amorphous InZnO_x (In/Zn = 1/5), 60 Zn atoms, defect-free, melt-quenched sample 4 / DFT-r2SCAN (remark: not checked against measurements; a learned potential made the glass) / standard deviation over atoms of the initial-state Zn 1s shift: 0.26 eV / lowest initial-state Zn 1s binding-energy shift (relative to their mean): -0.51 eV / highest initial-state Zn 1s binding-energy shift (relative to their mean): 1.07 eV